First-principles data

Task: estimate the HSE result for a substitutional Re impurity at the Al site in 2H-aluminum nitride (charge -1, spin 5/2, about C3v symmetry, nucleus: Al with 4 N at 1.85 to 1.90 Å, 3.02 Å from the atom with the most spin, mean of 9 alike).
Answer: aluminum-27 nuclear quadrupole coupling eQV_zz/h -3.84 MHz, ηQ 0.50, N↑ − N↓ in the atom's Voronoi cell 0.043 electrons, l = 0 projected spin population in the atom's PAW sphere 0.002 electrons, Np↑ − Np↓ in the atom's PAW sphere 0.005 electrons and integrated d spin density inside the atomic PAW sphere 0.007 electrons

Task: estimate the PBEsol on HSE06 geometries result for a substitutional Pb impurity at the Al site in alpha-alumina in R3̄c (charge 0, spin 1/2, about C3 symmetry, nucleus: Al with 6 O at 1.82 to 1.99 Å, 2.95 Å from the atom with the most spin, mean of 3 alike).
Answer: aluminum-27 nuclear quadrupole coupling eQV_zz/h -2.93 MHz and N↑ − N↓ in the atom's Voronoi cell -0.001 electrons